{"compound": "the gas-phase ligand exchange Cu(iPr-amd) + SiH(CH3)3 → CuH + Si(CH3)3(N(C(CH3)(NCH(CH3)2))(CH(CH3)2))", "system": "iPr-amd: N,N'-diisopropylacetamidinate", "method": "r2SCAN-D4//ωB97X-D3(BJ)", "remark": "not checked against measurements", "ΔH_r(T = 298 K) [kJ mol⁻¹]": 20.9}
{"compound": "Zn2SnO4", "space_group": "P4122", "system": "interstitial Co", "method": "r2SCAN", "remark": "a lower state may be missing", "unpaired-spin count for q = +1": 2, "on-site magnetic moment of Co in the +1 charge state, integrated over the PAW sphere [μB]": 2.01}
{"compound": "W2C", "space_group": "P-31m", "system": "dissolved V, rich limits set by the pure elements or spontaneous vacancies, ignoring other compounds", "method": "RPBE on r2SCAN geometries", "remark": "not checked against measurements", "equilibrium E_a for interstitial diffusion from the ground-state site, W-rich [eV]": 6.15, "equilibrium E_a for interstitial diffusion from the ground-state site, C-rich [eV]": 6.20}
{"compound": "amorphous multicomponent oxide with In, Ga and Zn cations in a mole ratio of 3:2:1", "system": "O atom (bonded to 1 In, 2 Ga and 1 Zn; 3.14 Å from the defect) at an O vacancy with one H 2.3 Å away (charge -1; as H on metal; the missing O was bonded to 2 In and 2 Ga; the metals nearest to the vacant site are In at 1.8 Å, Ga at 2.2 Å, In at 2.4 Å, Ga at 2.4 Å and In at 2.8 Å)", "method": "LAK on r2SCAN geometries", "remark": "such values missed their lab check; a learned potential made the glass; metals trap two of the electrons, and in HSE06 such forms are almost never as stable as charge +1", "NQCC C_Q for ¹⁷O [MHz]": 3.04}
{"compound": "carbon (C)", "space_group": "Fd-3m, #227", "system": "beryllium-oxygen pair (BeC–OC), charge +1, spin 1/2, about Cs symmetry, nucleus: C with 4 C at 1.53 to 1.55 Å, 4.02 Å from the atom with the most spin, mean of 2 alike", "method": "r2SCAN on HSE06 geometries", "remark": "in a test radical the isotropic part was over 25% off the all-electron value", "isotropic ¹³C hyperfine coupling constant [MHz]": 7.36, "¹³C anisotropic hyperfine parameter b (A∥ = a + 2b) [MHz]": 3.64}
{"compound": "oxygen–nitrogen-vacancy complex in the vicinity of the Si(001)–Si3N4 interface", "system": "z = 0.3 Å into amorphous Si3N4, with z = 0 at interface 1", "method": "HSE06", "remark": "one site in one model; the defect moves or rebonds away from this site; its depth differs with its charge", "net spin moment, q = +1 [μB]": 0.00, "closest-neighbor bond length of the O atom, to Si, charge state +1 [Å]": 1.648, "net atomic charge on the O atom from IAO population analysis, charge state +1 [e]": -0.90}
{"compound": "non-crystalline Zn2SiO4", "system": "reaction Si-O + H2 → Si-H + H-O of one molecule with one Si-O bond, one site chosen for a low-lying TS, bond length 1.6 Å, attacked Si neighbors: 4 O, leaving O neighbors: 1 Si + 1 Zn, Si–O–Zn angle: 109°", "method": "PBE0-D3(BJ) on r2SCAN+rVV10 geometries", "remark": "not checked against measurements; a learned potential made the glass; the search is unsure in glasses with a metal", "energy of the molecular precursor state relative to the gas-phase molecule plus the empty glass [eV]": -0.09}
{"compound": "tungsten carbide (WC)", "space_group": "P-6m2, #187", "system": "WC-type phase, under pure shear stress on (10-11) along [-12-10]", "method": "r2SCAN", "smallest tungsten–carbon separation at maximum stress between atoms that were neighbours at zero strain [Å]": 2.1, "max. W-C interatomic distance at max. stress (zero-strain neighbor list) [Å]": 2.51}
{"compound": "Al(acac)I adsorbed on Al-terminated Ni2Al3(10-11)", "system": "acac: acetylacetonate", "method": "rev-vdW-DF2", "net Bader charge of the adsorbate [e]": -2.38, "adsorption-induced work function change at a coverage of one adsorbate per 1.21 nm² [eV]": 0.21, "highest harmonic wavenumber of the adsorbate [1/cm]": 3039}
{"compound": "amorphous InGaZnO4 surface carrying 6.9 × 10¹⁴ OH/cm²", "system": "band of the O-H stretch of hydrogen-bonded OH bonded to two Zn (one mode per cell) at the reacting site before the step O-H* + O-AlCl2* → (O)2AlCl* + HCl (earlier: AlCl3 monomer binds at O-H and loses Cl as HCl), in-plane cell area of 1.2 nm²", "method": "r2SCAN+rVV10", "remark": "not checked against measurements; one small patch, and a learned potential made the glass; other bonds also changed, which the equation doesn't show", "surface-normal component of the infrared intensity per cell [km/mol]": 22}
{"compound": "cubic yttrium oxide", "system": "fluorine-hydrogen pair (F_O–H_i), charge -1, spin 1/2, about C1 symmetry, nucleus: O with 4 Y at 2.22 to 2.30 Å, 4.05 Å from the atom with the most spin", "method": "PBEsol on HSE06 geometries", "remark": "the sign means little, as η is near 1", "¹⁷O NQCC [MHz]": 0.85}
{"compound": "SiH3 adsorbed on the Cp-precovered, Co/Si-terminated CoSi(100) surface (1.9 Cp/nm²)", "system": "in-plane cell area 1.56 nm²", "method": "optB88-vdW//rev-vdW-DF2", "remark": "the same calculation in rev-vdW-DF2 missed its lab check on clean surfaces", "ΔE_form (ref. SiH4(g) and H2(g)) [eV]": -1.13}
{"compound": "substitutional Ti on Al sites at the Σ3 (111)[1-10] STGB in CsCl-structured RuAl", "system": "solute coverage 1.62 atoms/nm²", "method": "r2SCAN", "remark": "not checked against measurements; the solute's site lies off the boundary plane", "E_seg (best site, relative to the matching site in bulk RuAl, negative if bound) [eV]": 0.27}
{"compound": "4H-silicon carbide", "space_group": "P6_3mc, #186", "system": "carbon-fluorine pair (C_i–F_i), 4H phase, in the -3 charge state", "method": "r2SCAN", "Bader charge of one C atom 1.2 Å from the defect center [e]": -1.93, "Bader charge of one Si atom 1.4 Å from the defect center [e]": 2.76, "Bader charge of one C atom 1.6 Å from the defect center [e]": -2.10, "Bader charge of one Si atom 2.1 Å from the defect center [e]": 2.79, "average partial charge from Bader analysis of 2 carbon atoms 2.4 Å away from the defect center [e]": -2.74, "Bader charge of one Si atom 2.6 Å from the defect center [e]": 2.79}
{"compound": "In–As oxidation by Cl2(aq) in InAs modeled as the In(OH)2(H2O)-AsH2 cluster", "system": "microsolvated by 3 additional H2O, c(etchant) = 1 mol/L, oxidation in multiple steps", "method": "ωB97M-V/SMD//B3LYP-D4", "remark": "this method missed its lab check; the change with temperature is unreliable; another path, with a much lower barrier, may be taken instead; rough, as its top isn't a saddle; the metal has fewer neighbors than in many solids, so may react far more easily than its film; the metal may hold too few waters; ωB97M-V's barriers on metals are below measured ones", "largest free energy barrier at 80 °C measured from the reactants or any preceding minimum [kJ mol⁻¹]": 15.7, "decadic logarithm of the Eyring–Polanyi rate per bond in s⁻¹ at 80 °C with etchant at 1 mol dm⁻³": 10.5}
{"compound": "zincblende indium phosphide", "space_group": "F-43m, #216", "system": "nitrogen-phosphorus pair (NP–PIn), charge 0, atom: N with 3 In at 2.12 Å, part of the defect", "method": "HSE06 ΔSCF on r2SCAN geometries", "remark": "such values missed their lab check; one k-point can split like atoms by about 0.3 eV", "ΔE_B(N 1s) relative to N_P (q = 0) [eV]": -1.38}
{"compound": "silicon (Si)", "space_group": "Fd-3m, #227", "system": "substitutional Cu on the Si site at the interstitial-type Frank partial dislocation, Burgers vector 1/3⟨111⟩, line along ⟨110⟩, fault plane (111), core structure: 5/7 ring, with every atom fourfold, one defect per 15.4 Å of line", "method": "r2SCAN", "d_NN(Cu) at the dislocation core, q = -1 [Å]": 2.34, "Löwdin charge on Cu at the dislocation core in charge state -1 [e]": 0.72, "distance of the lowest-energy site from the dislocation core centre, charge state -1 [Å]": 2.2, "percentage excess in Voronoi volume, in the pristine core, at its preferred site in charge state -1 [%]": 5.0}
{"compound": "reaction ScCp3(g) + 3/2 [AlCl3]2(g) + 6 H2(g) → Al3Sc(s) + 3 CpH(g) + 9 HCl(g)", "method": "CCSD(T) with measured sublimation enthalpies and rev-vdW-DF2's formation energy of the solid", "heat of reaction at 298 K (ΔH) [eV]": 13.13}
{"compound": "wurtzite ZnO", "space_group": "P63mc", "system": "interstitial Fe, charge +3, 5 unpaired electrons", "method": "PBEsol (partly with r2SCAN force constants) + T-matrix", "remark": "not checked against measurements; the defect's scattering is probably a little low; a charged defect's resonance can depend on the cell's size; leaves out scattering by the defect's spin or reorientation", "lowest frequency of resonant phonon scattering, identified from phase shifts, sharp or broad [THz]": 1.9}
{"compound": "interstitial H in amorphous In-Hf oxide (In:Hf = 5:1)", "system": "155-atom sample no. 5, Fermi level at the conduction band minimum, against ½H2", "method": "DD-PBE0", "remark": "a learned potential made the glass; the activation energy is too high, to judge by measurements on In-Ga-Zn oxides", "formation plus migration energy for long-range diffusion, from the lowest-energy site, charge state +1 [eV]": 0.49}
{"compound": "amorphous GaZnO_x (Ga/Zn = 2/1)", "system": "O atom (bonded to 2 Ga and 1 Zn; 3.27 Å from the defect) at an O vacancy (charge 0; the missing O was bonded to 2 Ga and 1 Zn; nearest metals Ga at 1.6 Å, Zn at 1.8 Å, Ga at 2.3 Å, Ga at 2.5 Å and Zn at 3.4 Å)", "method": "r2SCAN", "remark": "such values missed their lab check; a learned potential made the glass", "NQCC C_Q for ¹⁷O [MHz]": 4.73, "asymmetry parameter η of the electric field gradient tensor": 0.74}
{"compound": "beta-Ga2O3", "space_group": "C2/m", "system": "Be on Ga's site next to Fe on Ga's site, charge -1, spin 5/2, on the Ga site with 4 O at a mean 1.84 Å and the Ga site with 6 O at a mean 2.00 Å, about C1 symmetry, nucleus: O with 2 Ga at 1.84 to 1.94 Å and 1 Fe at 1.94 Å, 1.94 Å from the atom with the most spin", "method": "DD-PBE0 on HSE06 geometries", "isotropic hyperfine parameter a for ¹⁷O [MHz]": -12.7, "¹⁷O dipolar hyperfine coupling T (A∥ = a_iso + 2T) [MHz]": -2.55, "¹⁷O NQCC [MHz]": 4.15, "atomic spin population (Voronoi partitioning) [electrons]": 0.139}
{"compound": "gaseous Cr(CO)5(N2)", "system": "name: pentacarbonyl(dinitrogen)chromium", "method": "ωB97M-V//ωB97X-D3(BJ)", "remark": "not checked against measurements; far from the other functionals", "adiabatic ionization potential [eV]": 7.44}
{"compound": "h-boron nitride", "space_group": "P6_3/mmc, #194", "system": "carbon-silicon pair (CN–SiB), at the measured lattice, charge +1, spin 1/2, about Cs symmetry, nucleus: N with 3 B at 1.44 to 1.46 Å, 2.57 Å from the atom with the most spin, mean of 2 alike", "method": "HSE06", "¹⁴N isotropic hyperfine coupling constant [MHz]": 0.85, "¹⁴N anisotropic hyperfine constant b (A∥ = a + 2b) [MHz]": 1.19, "e²Qq/h (¹⁴N) [MHz]": -0.42, "η_Q": 0.66, "atomic spin population (Voronoi partitioning) [electrons]": 0.022, "s-orbital spin population in the atom's PAW sphere [electrons]": 0.001}
{"compound": "β-Si3N4(10-10) with 4.5 NH2 per nm² and 4.5 NH per nm², after exchanging 3.0 NH2 per nm² for Br", "system": "surface area of 1.32 nm² per cell", "method": "RPBE//r2SCAN+rVV10", "ΔE_vac vs. the unmodified surface (referenced to the potential deep in the slab) [eV]": 1.11}
{"compound": "amorphous GaZnO_x (Ga/Zn = 1/1)", "system": "O atom (bonded to 2 Ga and 1 Zn; 2.97 Å from the defect) at interstitial H (charge -1; as a hydroxyl; nearest metals Ga at 2.3 Å, Zn at 2.4 Å, Zn at 2.6 Å, Zn at 2.7 Å and Zn at 2.9 Å)", "method": "LAK on r2SCAN geometries", "remark": "such values missed their lab check; a learned potential made the glass; metals trap two of the electrons", "NQCC C_Q for ¹⁷O [MHz]": 4.45}
{"compound": "Ti diffusion along the coincidence interface of Cu(111) with Ta-terminated WC-type TaN(0001)", "system": "matched at 4:3 surface cells, rotated by 30°, TaN strained by -0.6% and -0.6%", "method": "PBEsol", "remark": "the same calculation in r2SCAN missed its lab check; an idealized interface", "solute segregation energy from the preferred site in bulk copper (negative for binding) [eV]": -0.25}
{"compound": "MgZn7Se8", "space_group": "F-43m, #216", "system": "barium replacing zinc (BaZn), ordered alloy, Wyckoff position 4b, coordinated by 4 Se at an average distance of 2.47 Å", "method": "r2SCAN", "unpaired-spin count for q = +1": 1, "unpaired-spin count for q = 0": 0.0}
{"compound": "two-dimensional WSe2 monolayer", "system": "one impact of a neutral 25 eV Ar atom, incident along the normal, aimed at a point 0.1 Å from the highest W atom, on a line that passes 1.84 Å from Se at the top and 1.87 Å from Se at the top, slab at 0 K", "method": "r2SCAN molecular dynamics", "remark": "not checked against measurements; one trajectory, not a mean", "final kinetic energy of the scattered Ar atom [eV]": 6.00, "final-to-initial energy ratio of scattered Ar [%]": 24.0, "angle between the outgoing direction of the reflected Ar and the surface normal [°]": 3, "total scattering angle of reflected Ar with respect to the incident beam direction [°]": 177}
{"compound": "amorphous multicomponent oxide with In, Ga and Zn cations in a mole ratio of 4:1:1", "system": "In atom (with a share of the trapped electrons; neighbours O at 2.09, 2.14, 2.15 and 2.20 Å; nearest metal In at 2.77 Å; 5.42 Å from the defect) at interstitial H (charge -1; as a hydroxyl; nearest metals Ga at 2.5 Å, Ga at 2.5 Å, In at 2.6 Å, In at 2.7 Å and In at 2.8 Å)", "method": "HSE06 ΔSCF on r2SCAN geometries", "remark": "not checked against measurements; a learned potential made the glass; the structure isn't a minimum in HSE06; metals trap two of the electrons, and in HSE06 such forms are almost never as stable as charge +1; without the cell's charged background, about 0.2 eV higher per unit of positive charge", "In 3d BE shift vs. mean In BE of the defect-free film [eV]": -0.27}
{"compound": "CH3Cl adsorbed on Al/Cu-terminated θ-CuAl2(101)", "method": "optB88-vdW//rev-vdW-DF2", "remark": "the same calculation in rev-vdW-DF2 missed its lab check on binding energies", "harmonic-oscillator adsorption free energy at 10 Pa, 200 °C [eV]": 0.68, "harmonic-oscillator adsorption free energy at 10 Pa, 300 °C [eV]": 0.88, "harmonic-oscillator adsorption free energy at 10 Pa, 400 °C [eV]": 1.08}
{"compound": "B atom inserted into amorphous Pd80Si20", "system": "relaxed from the largest voids, site-averaged", "method": "r2SCAN", "remark": "a learned potential made the glass", "Bader effective charge of B at its stable site, positive for electron loss [e]": 0.29, "V_Bader(B) at the energy minimum [Å3]": 6.5, "on-site magnetic moment of boron in its relaxed configuration [μB]": 0, "nearest-neighbor distance of B in the relaxed structure [Å]": 2.05}